DFT (PBE) gives Ba₂SrHf₃O₉ (#164) a formation energy from the elements of -3.38 eV atom⁻¹.

DFT (PBEsol) predicts that Zr₆VTe₂ (#189) has a formation energy from the elements of -0.50 eV atom⁻¹.

DFT (PBE) gives W₃ReO₁₂ (#38) (remark: doubtful: it includes the strain energy of another functional's geometry) a formation energy from the elements of -2.01 eV atom⁻¹.

AM05 predicts that Cu4Mn4PAs3 (Amm2) (remark: not the ground state; doubtful: it includes the strain energy of another functional's geometry) has a formation energy from the elements of -0.03 eV atom⁻¹.

DFT (PBEsol) predicts that Pt₂CuAl (#119) has a formation energy from the elements of -0.55 eV atom⁻¹.

r2SCAN meta-GGA gives PbMn2SeTe2 (Imm2) a formation energy from the elements of -0.53 eV atom⁻¹.

PW91 predicts that CuAlO2 (P3m1) (remark: doubtful: it includes the strain energy of another functional's geometry) has a formation energy from the elements of -1.76 eV atom⁻¹.

When TaN (hexagonal) is measured, the formation enthalpy is -251 kJ/mol (298 K). MACE-MPA-0 (machine-learned potential) gives zincblende TaN (#216) a formation energy from the elements of -0.86 eV atom⁻¹.

MACE-MPA-0 (machine-learned potential) predicts that TiMoRu₃Co₃ (#99) has a formation energy from the elements of -0.11 eV atom⁻¹.

TPSS predicts that AlBNP (P3m1) (remark: doubtful: it includes the strain energy of another functional's geometry) has a formation energy from the elements of -0.06 eV atom⁻¹.

DFT (PBEsol) gives Co₉Al₂Ge (#164) a formation energy from the elements of -0.15 eV atom⁻¹.

r2SCAN meta-GGA gives RbH₂PO₃Te (#8) (remark: doubtful: it includes the strain energy of another functional's geometry) a formation energy from the elements of -1.44 eV atom⁻¹.

DFT (PBEsol) gives TaSi₅C₃Ge₃ (#6) a formation energy from the elements of 0.27 eV atom⁻¹.

MACE-MPA-0 (machine-learned potential) gives Sr2NdIn (Fm-3m) a formation energy from the elements of 0.02 eV atom⁻¹.

r2SCAN+rVV10 gives WMoSe₄ (#164) (remark: doubtful: it includes the strain energy of another functional's geometry) a formation energy from the elements of -0.67 eV atom⁻¹.

MACE-MPA-0 (machine-learned potential) predicts that Co₅Ag₂Cu (#156) has a formation energy from the elements of 0.25 eV atom⁻¹.

MACE-MPA-0 (machine-learned potential) predicts that InGaNAs (#6) has a formation energy from the elements of -0.05 eV atom⁻¹.

DFT (PBEsol) predicts that ScNbO₄ (#4) has a formation energy from the elements of -3.19 eV atom⁻¹.

DFT (PBEsol) predicts that Cd₃Zn₃C₂Se₂ (#35) (remark: doubtful: it includes the strain energy of another functional's geometry) has a formation energy from the elements of 0.39 eV atom⁻¹.

DFT-LDA predicts that Ba₂PbZr₃O₉ (#123) (remark: doubtful: it includes the strain energy of another functional's geometry) has a formation energy from the elements of -3.39 eV atom⁻¹.

rSCAN predicts that Pb4SiIBr3 (P-43m) (remark: doubtful: it includes the strain energy of another functional's geometry) has a formation energy from the elements of -0.15 eV atom⁻¹.

DFT (PBE) gives Mg₂CdZnO₄ (#99) a formation energy from the elements of -1.86 eV atom⁻¹.

DFT-LDA gives a two-dimensional structure of Pb₃BiSb₅Te₁₂ (remark: doubtful: it includes the strain energy of another functional's geometry) a formation energy from the elements of -0.14 eV atom⁻¹.

PBE+U gives BaEu₂Ir₄Si₁₆ (#139) a formation energy from the elements of -0.42 eV atom⁻¹.

DFT-LDA predicts that BiTeF (#186) has a formation energy from the elements of -1.19 eV atom⁻¹.

MACE-MPA-0 (machine-learned potential) gives Ca₂ScTaO₆ (#25) a formation energy from the elements of -3.23 eV atom⁻¹.

DFT-LDA gives Ca₂FeNbO₆ (#123) a formation energy from the elements of -2.95 eV atom⁻¹.

DFT (PBE) predicts that AsSbSeTe2 (Imm2) has a formation energy from the elements of 0.05 eV atom⁻¹.

DFT (PBE) predicts that CuAl2-type CuIn₂ has a formation energy from the elements of 0.00 eV atom⁻¹.

In the lab, SnS2 (P-3m1) shows a formation enthalpy of -153.6 kJ/mol (hexagonal, 298.15 K). PBE+D3 predicts that 2H-SnS₂ has a formation energy from the elements of -0.43 eV atom⁻¹.

PBE+D3(BJ) predicts that Sn₂SSe₂Te (#156) has a formation energy from the elements of -0.17 eV atom⁻¹.

PW91 gives defect chalcopyrite ZnGa₂S₄ (#82) (remark: doubtful: it includes the strain energy of another functional's geometry) a formation energy from the elements of -0.79 eV atom⁻¹.